{"formula": "CsCaP", "sg": "#129", "xc": "DFT-HSE06", "calculated maximum bandgap in the neighbourhood of the Fermi energy [eV]": 2.401, "calculated energy gap between occupied and unoccupied states [eV]": 2.401}
{"formula": "GaAl4N2P3", "sg": "I-4m2", "xc": "DFT-HSE06", "remark": "doubtful: it includes the strain energy of another functional's geometry", "E_form [eV per atom]": -0.73}